First-principles data

r2SCAN run on BiGa3(BO3)4 [R32] finished: elastic stiffness constant C11 = 364 GPa, elastic stiffness constant C12 = 205 GPa, elastic stiffness constant C13 = 112 GPa, elastic stiffness constant C33 = 231 GPa, elastic stiffness constant C44 = 59.6 GPa, elastic stiffness constant C14 = 14.0 GPa
r2SCAN+rVV10 and r2SCAN run on CdAlSbSe [R3m, rhombohedral] finished: elastic stiffness constant C11 = 90.7 GPa, elastic stiffness constant C12 = 37.5 GPa, elastic stiffness constant C13 = 34.0 GPa, elastic stiffness constant C33 = 102 GPa, elastic stiffness constant C44 = 19.6 GPa, elastic stiffness constant C14 = -7.8 GPa
r2SCAN+rVV10 and r2SCAN run on PdP2S6 [C2, monoclinic] finished: elastic stiffness constant C44 = 5.2 GPa, elastic stiffness constant C55 = 7.8 GPa, elastic stiffness constant C66 = 35.9 GPa, elastic stiffness constant C15 = -0.5 GPa, elastic stiffness constant C25 = -0.7 GPa, elastic stiffness constant C35 = 0.2 GPa
r2SCAN run on Na10SrSn12 [I-43m, cubic] finished: elastic stiffness constant C11 = 34.2 GPa, elastic stiffness constant C12 = 17.8 GPa, elastic stiffness constant C44 = 16.3 GPa
r2SCAN+rVV10 and r2SCAN run on BaAg2SnSe2S2 [C2, monoclinic] finished: elastic stiffness constant C11 = 73.3 GPa, elastic stiffness constant C12 = 24.4 GPa, elastic stiffness constant C13 = 33.8 GPa, elastic stiffness constant C22 = 49.6 GPa, elastic stiffness constant C23 = 26.8 GPa, elastic stiffness constant C33 = 73.6 GPa
r2SCAN and HSE06 run on RuOF3 [P212121, orthorhombic] finished: elastic stiffness constant C11 = 43.7 GPa, elastic stiffness constant C12 = 23.8 GPa, elastic stiffness constant C13 = 8.0 GPa, elastic stiffness constant C22 = 132 GPa, elastic stiffness constant C23 = 36.2 GPa, elastic stiffness constant C33 = 85.8 GPa
r2SCAN run on InGaSiF6 [P3m1, trigonal] finished: elastic stiffness constant C11 = 31.5 GPa, elastic stiffness constant C12 = 25.6 GPa, elastic stiffness constant C13 = 10.7 GPa, elastic stiffness constant C33 = 19.2 GPa, elastic stiffness constant C44 = 8.0 GPa, elastic stiffness constant C14 = 0.8 GPa
r2SCAN and HSE06 run on BaSrCu2O4 [Amm2, orthorhombic] finished: elastic stiffness constant C11 = 194 GPa, elastic stiffness constant C12 = 44.2 GPa, elastic stiffness constant C13 = 83.5 GPa, elastic stiffness constant C22 = 107 GPa, elastic stiffness constant C23 = 65.1 GPa, elastic stiffness constant C33 = 214 GPa
r2SCAN run on trigermanium tetranitride [I-43d, cubic] finished: elastic stiffness constant C11 = 292 GPa, elastic stiffness constant C12 = 164 GPa, elastic stiffness constant C44 = 163 GPa
r2SCAN run on hafnium dioxide [Pca21, orthorhombic] finished: elastic stiffness constant C11 = 391 GPa, elastic stiffness constant C12 = 149 GPa, elastic stiffness constant C13 = 112 GPa, elastic stiffness constant C22 = 419 GPa, elastic stiffness constant C23 = 134 GPa, elastic stiffness constant C33 = 411 GPa
r2SCAN run on SrMg2Ga2N4 [Cm] finished: elastic stiffness constant C46 = -2.0 GPa
r2SCAN+U and HSE06 run on trirutile LiFe2F6 [P42nm, tetragonal] finished: elastic stiffness constant C11 = 111 GPa, elastic stiffness constant C12 = 74.8 GPa, elastic stiffness constant C13 = 53.9 GPa, elastic stiffness constant C33 = 131 GPa, elastic stiffness constant C44 = 31.8 GPa, elastic stiffness constant C66 = 70.7 GPa
r2SCAN run on Zr2FePdSb2 [I-42d, tetragonal] finished: elastic stiffness constant C11 = 231 GPa, elastic stiffness constant C12 = 94.0 GPa, elastic stiffness constant C13 = 88.0 GPa, elastic stiffness constant C33 = 243 GPa, elastic stiffness constant C44 = 67.1 GPa, elastic stiffness constant C66 = 62.1 GPa
r2SCAN+rVV10 and r2SCAN run on GaAlTe2 [P-6m2, hexagonal] finished: elastic stiffness constant C11 = 78.8 GPa, elastic stiffness constant C12 = 21.1 GPa, elastic stiffness constant C13 = 9.0 GPa, elastic stiffness constant C33 = 27.6 GPa, elastic stiffness constant C44 = 8.8 GPa
r2SCAN+rVV10 and r2SCAN run on BiSb3Te6 [Cm, monoclinic] finished: elastic stiffness constant C11 = 33.7 GPa, elastic stiffness constant C12 = 16.2 GPa, elastic stiffness constant C13 = 20.8 GPa, elastic stiffness constant C22 = 75.1 GPa, elastic stiffness constant C23 = 21.6 GPa, elastic stiffness constant C33 = 68.6 GPa
r2SCAN run on Cu4HfS4 [I-42m] finished: elastic stiffness constant C11 = 131 GPa, elastic stiffness constant C12 = 51.6 GPa, elastic stiffness constant C13 = 61.7 GPa, elastic stiffness constant C33 = 111 GPa, elastic stiffness constant C44 = 35.5 GPa, elastic stiffness constant C66 = 47.7 GPa
PBEsol+U run on Sr6Ru3O14 [P3, trigonal] finished: elastic stiffness constant C15 = 3.6 GPa
r2SCAN+rVV10 and r2SCAN run on germanium(II) fluoride [P212121, orthorhombic] finished: elastic stiffness constant C44 = 15.4 GPa, elastic stiffness constant C55 = 8.6 GPa, elastic stiffness constant C66 = 16.9 GPa
r2SCAN+rVV10 and r2SCAN run on InAl2Sb3 [Cc, monoclinic] finished: elastic stiffness constant C44 = 25.5 GPa, elastic stiffness constant C55 = 25.2 GPa, elastic stiffness constant C66 = 31.2 GPa, elastic stiffness constant C15 = 8.3 GPa, elastic stiffness constant C25 = -8.2 GPa, elastic stiffness constant C35 = 0.0 GPa
r2SCAN run on chalcopyrite copper thiogallate [I-42d, tetragonal] finished: elastic stiffness constant C11 = 118 GPa, elastic stiffness constant C12 = 68.9 GPa, elastic stiffness constant C13 = 70.5 GPa, elastic stiffness constant C33 = 120 GPa, elastic stiffness constant C44 = 54.3 GPa, elastic stiffness constant C66 = 54.8 GPa
r2SCAN+rVV10 and r2SCAN run on Tl3PbCl5 [P41, tetragonal] finished: elastic stiffness constant C11 = 32.9 GPa, elastic stiffness constant C12 = 25.3 GPa, elastic stiffness constant C13 = 19.6 GPa, elastic stiffness constant C33 = 39.3 GPa, elastic stiffness constant C44 = 9.3 GPa, elastic stiffness constant C66 = 11.3 GPa
r2SCAN run on LiGe2N3 [Cmc21] finished: elastic stiffness constant C44 = 102 GPa, elastic stiffness constant C55 = 80.4 GPa, elastic stiffness constant C66 = 82.1 GPa
r2SCAN run on Cu2CdSiTeSe3 [Cm, monoclinic] finished: elastic stiffness constant C46 = -0.8 GPa
r2SCAN run on huntite-type holmium aluminium borate finished: elastic stiffness constant C11 = 423 GPa, elastic stiffness constant C12 = 214 GPa, elastic stiffness constant C13 = 99.6 GPa, elastic stiffness constant C33 = 280 GPa, elastic stiffness constant C44 = 75.9 GPa, elastic stiffness constant C14 = 26.0 GPa
r2SCAN run on potassium hexafluorotitanate(IV) [P63mc, hexagonal] finished: elastic stiffness constant C11 = 48.7 GPa, elastic stiffness constant C12 = 18.3 GPa, elastic stiffness constant C13 = 18.0 GPa, elastic stiffness constant C33 = 42.6 GPa, elastic stiffness constant C44 = 13.9 GPa
r2SCAN run on Ba2TiSi2O8 [P4bm, tetragonal] finished: elastic stiffness constant C11 = 197 GPa, elastic stiffness constant C12 = 95.1 GPa, elastic stiffness constant C13 = 50.3 GPa, elastic stiffness constant C33 = 99.2 GPa, elastic stiffness constant C44 = 25.6 GPa, elastic stiffness constant C66 = 71.5 GPa; vs lab value: C11 166 GPa (fresnoite, 298 K), C12 36 GPa (fresnoite, 298 K, constant electric field), C13 24 GPa (fresnoite, 298 K, constant electric field), C33 83 GPa (fresnoite, 298 K, constant electric field), C44 33 GPa (fresnoite, 298 K, constant electric field), C66 69.4 GPa (fresnoite, 298 K)
r2SCAN run on Cu2MgIn2S5 [Cm] finished: elastic stiffness constant C46 = -6.3 GPa
r2SCAN+rVV10 and r2SCAN run on Zn2In2S5 [R3m, rhombohedral] finished: elastic stiffness constant C11 = 109 GPa, elastic stiffness constant C12 = 49.0 GPa, elastic stiffness constant C13 = 39.9 GPa, elastic stiffness constant C33 = 94.9 GPa, elastic stiffness constant C44 = 17.2 GPa, elastic stiffness constant C14 = 0.3 GPa
r2SCAN run on β-cuprous thiocyanate [P63mc, hexagonal] finished: elastic stiffness constant C11 = 57.5 GPa, elastic stiffness constant C12 = 33.7 GPa, elastic stiffness constant C13 = 35.8 GPa, elastic stiffness constant C33 = 222 GPa, elastic stiffness constant C44 = 8.2 GPa
r2SCAN run on MgZrPt2Sb2 [I-42d] finished: elastic stiffness constant C11 = 186 GPa, elastic stiffness constant C12 = 92.6 GPa, elastic stiffness constant C13 = 90.0 GPa, elastic stiffness constant C33 = 185 GPa, elastic stiffness constant C44 = 66.1 GPa, elastic stiffness constant C66 = 61.1 GPa
r2SCAN and PBEsol+U run on FeZr2S4 [Cm] finished: elastic stiffness constant C46 = -17.9 GPa
r2SCAN and PBEsol+U run on Y4MnOSe6 [P63mc] finished: elastic stiffness constant C11 = 113 GPa, elastic stiffness constant C12 = 55.7 GPa, elastic stiffness constant C13 = 49.8 GPa, elastic stiffness constant C33 = 149 GPa, elastic stiffness constant C44 = 31.5 GPa